compound	symmetry	case	method	remark	result	expt.
InGaSeS	P63mc	(10-17) surface	r2SCAN+rVV10	may be polar	surface energy 0.7 J/m^2	-
RbNbO3	R3m	-	a fit to the RPA's screening (on r2SCAN's bands)	-	inverse range of the dielectric screening 1.41 Å⁻¹	-
orthorhombic cadmium diarsenide	#33	-	DFT-HSE06	-	theoretical minimum direct energy gap 1.65 eV	-
zinc-blende ZnO	-	-	DFT-r2SCAN	-	mean linear thermal expansion coefficient at 300 K within the full quasi-harmonic approximation (r2SCAN) 3.8 ppm/K; degree of cancellation of the positive thermal expansivity contribution by negative-γ phonon modes at T = 300 K (r2SCAN meta-GGA) 35 %	ZnO (zincite, P63mc): linear thermal expansion coefficient 4 10⁻⁶/K
trigonal Ti<sub>2</sub>NbC<sub>2</sub>N	#164	-	DFT-r2SCAN	-	theoretical density 6.08 g/cm³; signed distance to the hull of all other phases (positive above) 10 meV per atom; cohesive energy per atom 7.17 eV per atom; DOS at the Fermi level 0.32 per eV per atom	-
cubic Y<sub>3</sub>GaN(110)	#221	-	DFT-r2SCAN	-	surface energy 1.3 J/m^2	-
rhombohedral LiCuAl<sub>7</sub>O<sub>14</sub>H<sub>5</sub>	#160	-	DFT-r2SCAN	-	min ω<sub>opt</sub>(Γ) 29 cm⁻¹; highest phonon frequency at Γ with the non-analytical term correction 2043 cm⁻¹; mean polar phonon frequency 181 cm⁻¹	-
tetragonal K<sub>2</sub>SrTe	#139	-	r2SCAN+rVV10	-	enthalpy of formation -1.0 eV per atom	-
orthorhombic Ca<sub>2</sub>In<sub>2</sub>O<sub>5</sub>	#62	-	DFT-r2SCAN	-	aa component of the lattice thermal conductivity tensor at 300 K (BTE with r2SCAN force constants) 4.35 W m-1 K-1; component of the lattice thermal conductivity tensor along b at 300 K (DFT-r2SCAN, BTE) 3.71 W m-1 K-1; r2SCAN BTE lattice thermal conductivity along c at 300 K 3.68 W m-1 K-1; phonon mean-free-path at a normalised accumulated thermal conductivity of 0.5 at 300 K (Peierls–Boltzmann equation, r²SCAN) 26.9 nm; isotopically pure average lattice thermal conductivity at 300 K (r2SCAN, BTE) 3.94 W m-1 K-1; four-phonon scattering fraction for heat-carrying modes at 300 K from the Boltzmann transport equation with r2SCAN 5.9 %	-
Cs3C4S	R-3m	-	a learned potential, on a structure that the potential relaxed and DFT didn't	-	equilibrium volume V<sub>0</sub> from ML force field relaxation only (no DFT relaxation) 31.85 Å3/atom; MLIP formation energy (MLIP-relaxed structure, no DFT relaxation) -0.431 eV per atom; machine-learned force field energy above the hull of competing phases (MLFF-optimised geometry, not optimised by DFT) 72 meV per atom	-
rhombohedral Mg<sub>2</sub>AlC	#166	-	DFT-r2SCAN	-	enthalpy of formation -0.1 eV per atom	-
tetragonal ordered Sr<sub>0.5</sub>Ca<sub>0.5</sub>O	#123	-	DFT-r2SCAN	-	r2SCAN Boltzmann-transport lattice thermal conductivity κ<sub>l</sub> along the best-conducting direction at 300 K 7.02 W m-1 K-1	-
cubic Os<sub>3</sub>Ge<sub>4</sub>As<sub>3</sub>	#229	-	r2SCAN+rVV10	-	theoretical density 11.00 g/cm³; signed distance to the hull of all other phases (positive above) 60 meV per atom; cohesive energy per atom 5.23 eV per atom	-
CdZn2I6	Pc	-	DFT-HSE06	-	theoretical band-gap energy 4.0 eV	-
monoclinic CsNdW<sub>2</sub>O<sub>8</sub>	#15	-	DFT-r2SCAN	-	bulk modulus K 95 GPa	-
hexagonal Rh<sub>3</sub>Ge<sub>2</sub>Sb(0001)	#191	-	r2SCAN+rVV10	perhaps lowered by a distortion	surface energy 1.5 J/m^2	-
orthorhombic Hf<sub>4</sub>C<sub>3</sub>	#65	-	DFT-r2SCAN	-	theoretical density 12.54 g/cm³; signed distance to the hull of all other phases (positive above) 39 meV per atom; cohesive energy per atom 7.90 eV per atom; DOS at the Fermi level 0.39 per eV per atom	-
orthorhombic ordered ZnHf<sub>0.5</sub>Ti<sub>0.5</sub>N<sub>2</sub>	#31	-	Meep, on r2SCAN with the gap of HSE06	-	metalens zone efficiency at 532 nm 67 %	-
hexagonal SrNiH<sub>3</sub>	#194	-	DFT-r2SCAN	-	theoretical density 4.51 g/cm³; signed distance to the hull of all other phases (positive above) 63 meV per atom; cohesive energy per atom 3.11 eV per atom; DOS at the Fermi level 0.27 per eV per atom	-
trigonal Sc<sub>3</sub>Hf<sub>3</sub>Os<sub>4</sub>Ir<sub>2</sub>	#164	pair: Ir Os	a learned potential, in random cells that it relaxed and DFT didn't	-	ordering energy from a machine-learning potential, with cells relaxed by the potential rather than by DFT 3 meV per atom	-
rhombohedral Mg<sub>2</sub>Mn<sub>3</sub>Mo<sub>5</sub>N<sub>10</sub>	#160	-	DFT-HSE06	-	theoretical band-gap energy 1.1 eV	-
monoclinic ordered CaYScZr<sub>0.5</sub>Ti<sub>0.5</sub>O<sub>6</sub>	#7	-	DFT-r2SCAN	-	ion-clamped dielectric constant 4.52; min ω<sub>opt</sub>(Γ) 85 cm⁻¹; highest phonon frequency at Γ with the non-analytical term correction 744 cm⁻¹; mean polar phonon frequency 179 cm⁻¹	-
Ta2IrAl3	P63/mmc	(11-20) surface	DFT-r2SCAN	-	work function 4.0 eV	-
tetragonal Mg<sub>4</sub>In	#87	-	DFT-r2SCAN	-	net magnetization 0.0 μB per atom	-
hexagonal PbYBi<sub>3</sub>Si<sub>3</sub>O<sub>13</sub>	#173	temperature: 300	Boltzmann equation in r2SCAN	-	BTE-calculated mean phonon thermal conductivity κ<sub>ph</sub> at 300 K using the r²SCAN functional 1.03 W m-1 K-1; worst-direction phonon thermal conductivity k<sub>ph</sub> at 300 K (Boltzmann transport, r2SCAN) 1.03 W m-1 K-1; ratio of maximum to minimum directional lattice thermal conductivity at 300 K from the Boltzmann transport equation with the r2SCAN functional 1.02; mean relative phonon linewidth at 300 K (r2SCAN) 5.6 %; wave-like tunneling fraction of the lattice thermal conductivity at 300 K calculated with r2SCAN 57 %	-
NdSBr	P21/c	temperature: 300	Boltzmann equation in PET-OMat, on a structure that the potential relaxed and DFT didn't	-	orientationally averaged κ<sub>ph</sub> at T = 300 K from the BTE with MLIP force constants 1.53 W m-1 K-1; phonon thermal conductivity in the direction of highest conductivity at 300 K from Boltzmann transport calculations with an ML potential 1.83 W m-1 K-1; lattice thermal conductivity along the least conductive direction at 300 K (BTE, machine-learned potential) 1.09 W m-1 K-1; ratio of κ<sub>L</sub> along the most conductive direction to that along the least conductive at 300 K (Boltzmann transport, ML interatomic potential) 1.67; isotropic average of κ<sub>l</sub> at 300 K in the absence of isotopic disorder (MLFF-based Boltzmann transport calculation) 1.55 W m-1 K-1; mode-averaged relative phonon linewidth ⟨Γ/ω⟩ (MLFF + BTE, 300 K) 2.60 %	-
trigonal LuMg<sub>2</sub>N<sub>2</sub>	#164	-	r2SCAN+rVV10	-	bulk modulus K 78 GPa	-
monoclinic KAlSi<sub>7</sub>P<sub>2</sub>	#11	temperature: 300	Boltzmann equation in PET-MAD, on a structure that the potential relaxed and DFT didn't	-	orientationally averaged κ<sub>ph</sub> at T = 300 K from the BTE with MLIP force constants 14.09 W m-1 K-1; phonon thermal conductivity in the direction of highest conductivity at 300 K from Boltzmann transport calculations with an ML potential 19.73 W m-1 K-1; lattice thermal conductivity along the least conductive direction at 300 K (BTE, machine-learned potential) 5.25 W m-1 K-1; ratio of κ<sub>L</sub> along the most conductive direction to that along the least conductive at 300 K (Boltzmann transport, ML interatomic potential) 3.76; isotropic average of κ<sub>l</sub> at 300 K in the absence of isotopic disorder (MLFF-based Boltzmann transport calculation) 14.55 W m-1 K-1; mode-averaged relative phonon linewidth ⟨Γ/ω⟩ (MLFF + BTE, 300 K) 0.55 %	-
monoclinic Sr<sub>4</sub>La<sub>5</sub>C<sub>18</sub>(101)	#12	-	DFT-r2SCAN	-	surface energy 0.6 J/m^2	-
tetragonal beryllium silicon nitride	#115	-	DFT-HSE06	-	enthalpy of formation -1.3 eV per atom	-
triclinic Bi<sub>2</sub>Sb<sub>2</sub>C<sub>3</sub>H<sub>6</sub>Te<sub>5</sub>Cl<sub>2</sub>	#2	-	HSE06 with spin-orbit coupling	-	spin splitting at the bottom of the conduction band with the HSE06 hybrid functional 0.000 meV; HSE06 band gap including spin-orbit coupling 0.21 eV; VB-edge spin splitting Δ<sub>v</sub> from HSE06 0.000 meV; HSE06 k-linear spin-splitting coefficient at the VBM 0.00 eV Å; CBM k-linear spin-splitting strength (HSE06+SOC) 0.00 eV Å; HSE06+SOC band gap indirectness (E<sub>dir</sub> − E<sub>g</sub>) 0.00 eV	-
tetragonal ordered Cd<sub>0.25</sub>Zn<sub>0.75</sub>O	#115	temperature: 300	Boltzmann equation in PET-MAD, on a structure that the potential relaxed and DFT didn't	-	orientationally averaged κ<sub>ph</sub> at T = 300 K from the BTE with MLIP force constants 10.61 W m-1 K-1; phonon thermal conductivity in the direction of highest conductivity at 300 K from Boltzmann transport calculations with an ML potential 13.52 W m-1 K-1; lattice thermal conductivity along the least conductive direction at 300 K (BTE, machine-learned potential) 4.81 W m-1 K-1; ratio of κ<sub>L</sub> along the most conductive direction to that along the least conductive at 300 K (Boltzmann transport, ML interatomic potential) 2.81; isotropic average of κ<sub>l</sub> at 300 K in the absence of isotopic disorder (MLFF-based Boltzmann transport calculation) 11.31 W m-1 K-1; mode-averaged relative phonon linewidth ⟨Γ/ω⟩ (MLFF + BTE, 300 K) 1.14 %	-